Simulation summary

Formula & Symmetry & experiment & Method & Remark & Formation energy [eV per atom] \\
\hline
MgCu2TiTe4 & I-42m & - & HSE06 & - & -0.55 \\
rhombohedral Ti2IrGa3 & R-3m & - & HSE06 & doubtful: it includes the strain energy of another functional's geometry & -0.56 \\
tetragonal MgZnInAl2 & I4mm & - & r2SCAN+SOC & - & 0.02 \\
triclinic Zn5HgTe6 & P1 & - & r2SCAN & - & -0.35 \\
theta-tantalum(III) nitride & - & TaN (phase not stated): formation enthalpy -1.26 eV/atom (298 K) & PET-MAD-S 1.6 (machine-learned potential) & - & -1.34 \\
Sr3Fe2SnS9 & P-3m1 & - & PBEsol & - & -0.87 \\
rhombohedral CSe2 (carbon diselenide) & R-3c & - & MACE-MPA-0 (machine-learned potential) & doubtful: it includes the strain energy of another functional's geometry & 0.63 \\
orthorhombic IrCuN4 & Cmmm & - & N12 & - & 1.64 \\